DFT results

r2SCAN+rVV10 run on clean Cu(111), reaction Hf(NMe2)4 → Hf(NMe2)3* + NMe2* (Hf(NMe2)4 = tetrakis(dimethylamido)hafnium) at a full inhibitor layer of octylphosphonic acid (bound by OctPO3H2 → PC8H18O3* + ½ H2; 5.4 per nm²), 1.48 nm² periodic slab model (remark: not checked against measurements; a surface atom is drawn up, over an unknown barrier; from a constrained structure, not a true saddle; its electronic state is in doubt; the inhibitors move aside, over an unknown barrier) finished: apparent activation energy relative to the separated reactants = 4.22 eV, barrier height measured from the adsorbed state = 4.78 eV
r2SCAN+rVV10 run on amorphous HfO2 with 6.7 OH per nm², reaction GaCl3 → GaCl2* + Cl* at a full inhibitor layer of aniline (bound by aniline + OH* → C6H6N* + H2O; 4.2 per nm²), less one molecule per cell,, 1.19 nm² cell (remark: not checked against measurements; one patch of a glass that a learned potential made) finished: apparent activation energy relative to the separated reactants = -0.81 eV, barrier height measured from the adsorbed state = 0.39 eV, inhibitor-induced shift in transition-state energy (inhibited minus uninhibited surface, each at its best site) = 0.94 eV
rev-vdW-DF2//r2SCAN+rVV10 run on TiN(111), with a full layer of O in the places of the next N, and H on one O in three, carrying the product of O-H* + Ru(dmbd)(CO)3 → O-Ru(CO)3(dmbd·H)*, reaction Ru(CO)3(dmbd·H)* + H2 → Ru(CO)2(dmbd·H)(H2)* + CO, 0.93 nm² periodic slab model (remark: not checked against measurements) finished: apparent activation energy relative to the separated reactants = 0.46 eV, reaction energy from the separated reactants to the separated products = 0.66 eV
rev-vdW-DF2//r2SCAN+rVV10 run on clean W(110), reaction Hf(NMe2)4 → Hf(NMe2)3* + NMe2* (Hf(NMe2)4 = tetrakis(dimethylamido)hafnium) at a full inhibitor layer of pentanenitrile (bound by BuCN → C5H8N* + ½ H2; 2.7 per nm²), 1.48 nm² periodic slab model (remark: not checked against measurements) finished: apparent activation energy relative to the separated reactants = 1.22 eV, barrier height measured from the adsorbed state = 1.99 eV, inhibitor-induced shift in transition-state energy (inhibited minus uninhibited surface, each at its best site) = 4.22 eV, reaction energy from the separated reactants to the adsorbed products = 0.63 eV
optB88-vdW//r2SCAN+rVV10 run on clean Ru(0001), reaction Ru(EtCp)2 → C14H17Ru* + H* (by C-H scission; Ru(EtCp)2 = bis(ethylcyclopentadienyl)ruthenium) at a full inhibitor layer of (3-aminopropyl)triethoxysilane (bound by APTES → SiC9H22NO3* + ½ H2; 1.3 per nm²), less one molecule per cell,, 1.57 nm² periodic slab model (remark: not checked against measurements; a higher saddle may lie on the way) finished: apparent activation energy relative to the separated reactants = -1.10 eV, barrier height measured from the adsorbed state = 0.33 eV, inhibitor-induced shift in transition-state energy (inhibited minus uninhibited surface, each at its best site) = 0.58 eV